DFT results

Crystal  Case  Theory  Remark  Result
amorphous SiO2 surface model (OH coverage = 4.1 nm⁻²)  band of the antisymmetric N-C stretch of CH3 bonded to N (mixed with the rock of CH3 bonded to N; one mode per cell) at the reacting site after the step O-H* + O-Hf(C5H5)(NMe2)2* → (O)2Hf(C5H5)(NMe2)* + HNMe2 (earlier: HfCp(NMe2)3 binds at O-H and loses NMe2 as HNMe2), lateral cell size 1.5 nm²  r2SCAN+rVV10  one small patch, and a learned potential made the glass; the product may have lower forms  average length of the bonds undergoing the stretching vibration 1.465 Å; Cartesian interatomic force constant along the bond 18.6 eV/Å²; share of the assigned vibration in the band 41 %
otherwise hydrogen-saturated 2×1 silicon (001) surface  band of the antisymmetric Ge-H stretch of GeH3 bonded to Ge (2 modes per cell) at the reacting site before the step GeH3* → GeH* + H2(g) (at the two atoms of one dimer (Ge-GeH3 and Ge-H)), lateral cell size 2.4 nm²  r2SCAN+rVV10  -  average length of the bonds undergoing the stretching vibration 1.529 Å; Cartesian interatomic force constant along the bond 15.8 eV/Å²
(0001) face of beta-Si3N4 carrying 6.0 NH2 sites and 6.0 NH sites per nm²  band of the N-H stretch of weakly hydrogen-bonded NH2 bonded to Si (one mode per cell) at the reacting site after the step N-HfCl3* + NH3 → N-HfCl2(NH2)* + HCl (earlier: HfCl4 binds at N-H and loses Cl as HCl), lateral cell size 1.5 nm²  rev-vdW-DF2  the product may have lower forms  average length of the bonds undergoing the stretching vibration 1.031 Å